Simulation summary

With PET-OMat-S (machine-learned potential), we obtain for Mg2SbN (space group R-3m) a bulk modulus of 66 GPa.

Calculations on Al2Ga2In3Sb7 (space group I-4m2) with PBEsol yield a bulk modulus of 48 GPa.

Calculations on ordered AlAs0.2Sb0.8 (space group I-4m2) with PET-OMAD-S (machine-learned potential) yield a bulk modulus of 54 GPa.

With PET-MAD-S 1.6 (machine-learned potential), we obtain for LiBrF4 (space group I-4) (remark: doubtful: it relaxed to a cell whose proportions differ from the given one's by over 8%) a bulk modulus of 19 GPa.

With PBEsol, we obtain for TiRb2Cl2I4 (space group C2/m) a bulk modulus of 12 GPa.

Calculations on SnThK2SeS3 (space group Pm) with PBEsol yield a bulk modulus of 38 GPa.

With PET-OMAD-S (machine-learned potential), we obtain for YSc2N3 (space group Pmmn) a bulk modulus of 184 GPa.

With PET-OMat-S (machine-learned potential), we obtain for Ag2Au2La (space group I4/mmm) a bulk modulus of 79 GPa.

With PBEsol, we obtain for TaZrB4 (space group Immm) a bulk modulus of 284 GPa.

With SevenNet-0 (machine-learned potential), we obtain for Sc3LaO6 (space group R3) a bulk modulus of 142 GPa.

Calculations on IrLaScSr2 (space group P4/mmm) with HSE06 yield a bulk modulus of 37 GPa.

With HSE06, we obtain for Ba2CuAuO4 (space group C2/m) a bulk modulus of 80 GPa.

With PET-MAD-S 1.6 (machine-learned potential), we obtain for CsTl2NbSe4 (space group I-42m) a bulk modulus of 19 GPa.

Calculations on Sn2Cd2AsP3 (space group C2) with LDA yield a bulk modulus of 66 GPa.

With PET-MAD-S 1.6 (machine-learned potential), we obtain for Hg3CdSe3Te (space group R3m) a bulk modulus of 44 GPa.

With LDA+U, we obtain for Li2SrO2 (space group I41/amd) a bulk modulus of 79 GPa.